Calculated properties

r2SCAN+rVV10 run on RaAgAmTe3 (Cmcm, No. 63) finished: formation energy = -1.33 eV/atom
r2SCAN+rVV10 run on CsRbGeS3 (C2/m, No. 12) finished: formation energy = -1.15 eV/atom
r2SCAN run on Sc5RuAl4 (P4/mmm) finished: formation energy = -0.54 eV/atom
r2SCAN+rVV10 run on BaAg2Br4 (I-42d, No. 122) finished: formation energy = -1.28 eV/atom